Computed values

r2SCAN+U+rVV10 shifted to the HSE06 gap run on fluckite CaMn(HAsO₄)₂·2H₂O finished: principal refractive index at 589 nm (49° from b) = 1.66, n at 589 nm along the indicatrix axis 26° from the crystallographic c axis = 1.67, refractive index at 589 nm in a direction 42° from the a axis = 1.68
r2SCAN+rVV10 run on K₂NaLiSe₂ [Ibam] finished: average Bader charge of K = 0.78 e, average Bader charge of Na = 0.81 e, average Bader charge of Li = 0.88 e, average Bader charge of Se = -1.62 e